First-principles data

Formula, Space group, Case, measured, Theory, Remark, Result
Ga4Al3NP6, R3m, -, -, evGW0@r2SCAN, -, calculated bandgap 1.43 eV
S2As2O9, P2_1/c, -, -, rVV10, -, directionally averaged hole effective mass (harmonic mean) 2.380 m_0
Ta2NbS6, P-31m, -, -, r2SCAN+D3(BJ), -, E_form -1.25 eV per atom
Cu2PbSeTe2, Cmc2_1, -, -, GGA-PBEsol, -, average volume per atom 27.3 A^3/atom
HgS, P4_2/mnm, -, HgS (phase not stated): formation enthalpy = -58.2 kJ/mol (298 K), vdW-DF3-opt2, doubtful: it includes the strain energy of another functional's geometry, E_form -0.17 eV per atom
Hf3Al, Pm-3n, -, -, DFT-LDA, -, calculated bandgap 0.00 eV
CsTlRuBr6, P4/nmm, -, -, r²SCAN, -, magnetic moment per atom 0.22 μB/atom
LaPd4Ag, F-43m, -, -, PET-OMat-S (machine-learned potential), -, polycrystalline P-wave velocity 4.025 km s⁻¹; vt (polycrystal) 1.944 km s⁻¹; Debye temperature from elastic wave velocities 244.7 K
TaMo2, Fd-3m, -, -, r²SCAN, -, average volume per atom 17.0 A^3/atom
PbHOBr, P6_3mc, -, -, TASK, -, directionally averaged hole effective mass (harmonic mean) 1.978 m_0
Mn4FePtNi4, P4mm, "+1.6% biaxial strain in the (001) plane, other dimensions held", -, HISS, -, magnetic moment per atom 2.37 μB/atom
In3Ag2Co2Sb3, P3m1, -1.2% uniaxial strain along [1-100], -, HSEsol+SOC, -, calculated bandgap 0.00 eV
ZrTeFI, P1, -, -, PET-MAD-S 1.6+D3(BJ) (machine-learned potential), -, E_form -1.96 eV per atom
RhRu7, Fm-3m, -, -, PBEsol+DMFT, -, largest long-lived d-shell local moment in the paramagnetic state 0.117 μ_B; largest unscreened (instantaneous) d-shell local moment 1.604 μ_B; effective mass enhancement 1.222
PbTa2O6, P4/mmm, -, -, optB88-vdW, -, E_form -2.90 eV per atom
Nb3AlN2, P63/mmc, -, -, HSEsol, -, bulk modulus 238 GPa
BaHfP2, P4/nmm, -, -, GGA-PBEsol, -, density of states N(E) averaged over approximately EF ± 0.2 eV 0.079 states/eV per atom
HfSiC2, P3m1, -, -, r²SCAN, -, directionally averaged hole effective mass (harmonic mean) 0.750 m_0
MoAu4, C2/m, "+2% biaxial strain in the (010) plane, other dimensions held", -, GGA-PBEsol, -, density of states N(E) averaged over approximately EF ± 0.4 eV 0.806 states/eV per atom; maximum site-projected spin moment 1.540 μ_B; average in-plane stress (tensile positive) 6.596 GPa
W2MoS4Te2, Cm, -, -, r2SCAN+rVV10, -, average electron effective mass 0.65 m_0
YPd5Al2, I4/mmm, at 10 GPa, -, BEEF-vdW, -, calculated bandgap 0.00 eV
MnIrO4, P2_1, -, -, r2SCAN+D3(BJ), doubtful, E_form -1.27 eV per atom
rock-salt TaC, Fm-3m, "+1.6% biaxial strain in the (001) plane, other dimensions held", -, r²SCAN, -, density of states N(E) averaged over approximately EF ± 0.2 eV 0.307 states/eV per atom; average vF 9.866 10⁵ m/s; elastic strain energy 14.98 meV atom⁻¹; average in-plane stress (tensile positive) 13.05 GPa
Ti2RuGe2, P4/mbm, -, -, PET-OMat-S (machine-learned potential), -, E_form -0.57 eV per atom
Zn3Lu4Ga, P4/mmm, -, -, PET-OMAD-S (machine-learned potential), -, E_form -0.46 eV per atom
Zn2Cd2SeTe3, Amm2, -, -, BLYP, -, average electron effective mass 0.06 m_0
TiZrSe2Te2, C2/m, on the lattice of HfZrSe2Te2, -, HSE06+D3(BJ), -, calculated bandgap 0.00 eV
CoAg3Sn4, P-3m1, -, -, BLYP, -, density of states N(E) averaged over approximately EF ± 0.2 eV 0.440 states/eV per atom
CoFe, Cmme, -, "CoFe (ordered CsCl type, Pm-3m): ordered moment = 3.05 μB (for Fe, approximate)", GGA-PBEsol, -, density of states N(E) averaged over approximately EF ± 0.2 eV 1.135 states/eV per atom; average vF 2.703 10⁵ m/s; spin polarisation in the vicinity of the Fermi level -58.99 %; maximum site-projected spin moment 2.416 μ_B
BaOsF6, R-3m, at 10 GPa, -, HSE, -, relative volume change -12.40 %
In4Ga2P3As3, P-4m2, -, -, PET-MAD-S 1.6 (machine-learned potential), -, E_form -0.39 eV per atom
MoRhCoCu, F-43m, -, -, SCAN, not the ground state, density of states N(E) averaged over approximately EF ± 0.2 eV 0.659 states/eV per atom; average vF 2.513 10⁵ m/s; spin polarisation in the vicinity of the Fermi level 67.89 %; maximum site-projected spin moment 1.474 μ_B